DFT results

With PBE, we obtain for a neutral I-site vacancy (V_I) (4-fold site) in BaI₂ in P31m, #157 (27-atom cell, Ba-rich) (remark: doubtful) an E_f of 0.33 eV. With PBEsol, we obtain for a neutral N vacancy (next to 1 Hf and 5 Zr) in HfZr2N3 in I4/mmm (30-atom cell, from the pure elements) an E_f of 3.50 eV. With PBEsol, we obtain for the Zn₅S₄Te(100) surface in I4̄m2, #119 (5.9 Å film) an avg. NN distance rNN of 2.310 Å and a separation of the closest pair of atoms of 2.266 Å. Calculations on YTh3N4 in Pm-3m with LDA yield a theoretical bandgap of 0.00 eV. Calculations on the Hf₂VRh(110) surface in P4/mmm, #123 (4.5 Å film) with PBEsol yield a specific surface energy of 1.95 J m-2. With r2SCAN+D3(BJ), we obtain for Sb incorporated on the Se sublattice (Sb_Se) (next to 2 Nb and 1 W) in NbW₂MoSe₈ in Pmm2, #25 (6.25% Sb) a unit cell dimension a of 3.318 Å, a unit-cell edge length b of 13.22 Å, a cell length c of 5.773 Å, a ⟨d⟩ from the doped site to its 3 NNs of 2.838 Å and a change in average atomic volume of 1.315 %. Calculations on Hf₂TiC₃ in P3̄m1, #164 with PBEsol yield a bulk modulus of 262 GPa. Calculations on the Ga₃AlIn₂N₆(101̄0) surface in P31m, #157 (14.8 Å film) with HSE06@PBE yield a VBM depth below vacuum of 6.27 eV.